First-principles data

At the RPBE level, NbCo6Ge6 (space group No. 191) (keeping the NbRh6Ge6 lattice) shows a near-Fermi-level density of states (DOS, window half-width ≈ 0.4 eV) of 0.983 states/eV per atom.
According to r2SCAN+rVV10, Ga2InB3P6 (space group P3m1) has a near-Fermi-level density of states (DOS, window half-width ≈ 0.4 eV) of 0.253 states/eV per atom.
At the DFT-LDA level, ordered Mo0.5W0.5N (space group No. 25) shows a near-Fermi-level density of states (DOS, window half-width ≈ 0.2 eV) of 0.500 states/eV per atom and a mean Fermi velocity ⟨vF⟩ of 5.514 10⁵ m/s.
At the MACE-MPA-0 (machine-learned potential) level, OsMnCoSi (space group No. 216) shows a longitudinal sound velocity vl (polycrystalline) of 5.572 km/s, a polycrystalline shear wave velocity of 2.956 km/s and an elastic Debye temperature θD of 426.8 K.
At the DFT (PBE) level, GeSnO3 (space group Amm2) shows an electron effective mass of 0.36 m0.
According to DFT (PBE), Zr3VN4 (space group No. 221) (-0.5% equibiaxial strain in (001)) has a near-Fermi-level density of states (DOS, window half-width ≈ 0.4 eV) of 0.286 states/eV per atom, a largest atomic spin magnetic moment of 1.655 Bohr magnetons, an energy relative to the unstrained structure of 1.122 meV/atom and an average in-plane stress (σxx + σyy)/2 (tensile > 0) of -3.029 GPa.
At the r2SCAN meta-GGA level, PbAl2ZrO6 (space group No. 121) shows a hole conductivity effective mass (directional harmonic mean) of 0.768 m0.
At the DFT (PBEsol) level, ordered MgSe0.75S0.25 (space group No. 221) (+2.4% [001]/[110] shear strain) shows an energy relative to the unstrained structure of 1.581 meV/atom and a shearing stress (τ) of 1.048 GPa.
At the GW (G0W0@PBE) level, ordered Hf0.5Zr0.5O2 (space group No. 115) (+0.8% equibiaxial strain in (110)) shows a computed minimum direct band gap of 5.956 eV.
According to DFT (PBE), CoAgCu2 (space group No. 3) has a net magnetic moment μ of 0.40 μ_B/atom.
At the PET-MAD-S 1.6 (machine-learned potential) level, HfNbC2 (space group No. 123) shows an elastic stiffness c44 of 139.2 GPa, a polycrystalline Poisson's ratio ν (Hill average) of 0.215, a longitudinal sound velocity vl (polycrystalline) of 6.846 km/s, a polycrystalline shear wave velocity of 4.127 km/s and an elastic Debye temperature θD of 597.6 K.
At the MACE-MPA-0+D3(BJ) (machine-learned potential) level, Cd4Zn2SeS5 (space group No. 156) shows a volume per atom of 23.8 Å3/atom.
According to Stillinger-Weber (force field), Cd2STe (space group P3m1) (+2% biaxial strain in the (0001) plane) has a lowest zone-centre optic mode frequency (negative when imaginary) of 71.60 cm⁻¹.
At the DFT (PBE) level, an ultrathin sheet of VTeSe (keeping the NbTeSe lattice) shows a near-Fermi-level density of states (DOS, window half-width ≈ 0.2 eV) of 0.226 states/eV per atom, an electron spin polarization in an energy window around EF of 82.26 % and a largest atomic spin magnetic moment of 1.393 Bohr magnetons.
According to DFT-LDA, ordered FeSn0.25Si0.75 (space group No. 146) has a D_calc of 7.583 g/cm³, an average nearest-neighbor distance of 2.308 Å, a unit cell dimension a of 6.343 Å, a lattice parameter c of 8.040 Å and an average of the 13 shortest interatomic distances from the Sn site of 2.645 Å.
At the r2SCAN+rVV10 level, CdSn3O4 (space group No. 25) (at 4.5 gigapascals) shows a computed band-gap energy of 0.00 eV.
At the DFT (PBE) level, LiMnO2 (space group R3m) (remark: not the ground state) shows a net magnetic moment μ of 1.00 μ_B/atom.
According to PET-OMAD-S (machine-learned potential), ordered Si2.5Ge0.5C2 (space group No. 156) has a heat of formation of -0.03 eV per atom.
According to DFT (PBEsol), Cd3Hg3S5Te (space group No. 156) has a D_calc of 6.385 g/cm³, an average nearest-neighbor distance of 2.559 Å, a unit cell dimension a of 4.215 Å, a lattice parameter c of 20.74 Å and an average of the 4 shortest interatomic distances from the Hg site of 2.562 Å.
According to revTPSS, delta-hafnium nitride (remark: without LO-TO splitting) has a highest-frequency Γ mode without LO–TO splitting of 514 cm⁻¹.
According to WC, BiBa2NbO6 (space group P4/mmm) has a near-Fermi-level density of states (DOS, window half-width ≈ 0.2 eV) of 0.120 states/eV per atom.
At the PET-MAD-S 1.6 (machine-learned potential) level, Re2N3F3 (space group No. 5) (remark: without LO-TO splitting) shows a highest-frequency Γ mode without LO–TO splitting of 1139 cm⁻¹.
At the PET-OMAD-S (machine-learned potential) level, kesterite CZTSe (space group No. 82) (uniaxially strained by +1% along [110]) shows an energy relative to the unstrained structure of 0.445 meV/atom and a σ (uniaxial, tension positive) of 0.643 GPa.
According to PBE+D3(BJ), 1T-hafnium disulfide (+3% equibiaxial strain in (0001)) has a volume per atom of 22.5 Å3/atom.
According to DFT (PBE), MnCoNi6 (space group C2/m) (+0.5% biaxial strain in the (001) plane) has a net magnetic moment μ of 1.09 μ_B/atom.
At the DFT (PBEsol) level, lutetium nickel borocarbide (space group No. 139) shows a volume per atom of 10.3 Å3/atom.
According to PBE0, Sn5O6 (space group No. 14) (uniaxially strained by +1.2% along [001]) has a computed band-gap energy of 3.12 eV.
At the PBE+D3 level, ordered Sb2Se1.5Te1.5 (space group No. 6) (uniaxially strained by -3% along [100]) shows a computed band-gap energy of 0.18 eV. Experimentally, unstrained Sb2Se1.5Te1.5 (alloy) has an optical gap of 0.09 eV (optical properties).
According to PBE+D3(BJ), MgCd3S2Se2 (space group No. 38) has a hole conductivity effective mass (directional harmonic mean) of 0.311 m0.
According to DFT (PBEsol), InAlS3 (space group P63/mmc) (-0.5% uniaxial strain along [11-20]) (remark: doubtful) has a mean clamped-ion dielectric constant of 7.645 and a static refractive index n(0) averaged over directions of 2.765.
At the DFT (PBE) level, TaSiC2 (space group P63mc) (at 3 GPa) shows a unit cell dimension a of 3.195 Å, a lattice parameter c of 11.07 Å, a D_calc of 7.905 g/cm³, an average nearest-neighbor distance of 1.958 Å, a minimum first-shell coordination distance d_min of C of 1.926 Å and a longest C–neighbour distance in the first coordination sphere of 2.163 Å.
According to MACE-MPA-0 (machine-learned potential), MnRuPtNi9 (space group No. 99) has an incompressibility of 204 GPa.